DFT results

compound  symmetry  theory  theoretical band-gap energy [eV]
Zr4NbZn3  P4/mmm  r2SCAN  0.00
FrLiSO3·2H2O  Cm  HSE06  5.54
CuC4N2H4Cl2  C2/m  HSE06  3.17
In2AlP3  I-4m2  GW (G0W0@r2SCAN)  2.20
CaCeY2N4  P2/m  HSE06  1.26
Ag2ZnZr2F14  C2/m  GW (G0W0@r2SCAN)  2.90
CaTi2O4  I41/a  r2SCAN+U  1.48
KTlZrTe3  P21/m  HSE06  0.65
K3Tl3RuO8  C2/m  r2SCAN  0.00
Sc5Ga3  C2/m  r2SCAN  0.00
C10H24Br2GeP2  C2/c  HSE06  4.57
Cs2KPa2O7  I4/mmm  r2SCAN  0.00
Na4LiReO6  C2/m  HSE06  3.58
C11H11F2NO3  P21  HSE06  4.93
RbBaUSe4  I4mm  HSE06  1.55
Rb3Cd2Cl2F5  I4/mmm  HSE06  5.25